Simulation summary

G0W0 from r2SCAN run on LiPtAsS2 (space group #4), against: InP finished: computed electronic energy gap E_g in the G0W0 approximation = 2.56 eV
r²SCAN run on YAg3 (space group I4/mmm) finished: B_0 = 84 GPa
r²SCAN run on Y2GaSi (space group #11) finished: shear modulus G = 62 GPa, Young's modulus (Y) = 148 GPa
r²SCAN run on Fe9Ni2Ga (space group P-3m1) finished: net magnetization = 2.16 μB per atom
HSE06 run on double perovskite Sr2GdRuO6 finished: computed E_g^dir = 2.51 eV
PBEsol run on Ti25Mo5N29 (space group #83) finished: V/N = 9.5 Å³ per atom
r²SCAN run on ZnW6O12 (space group #148) finished: calculated density = 9.92 g/cc, formation energy with respect to competing phases = 62 meV per atom, cohesion energy = 6.32 eV/atom
r²SCAN run on Ni8Zn3GeSi12 (space group #119) finished: net magnetization = 0.00 μB per atom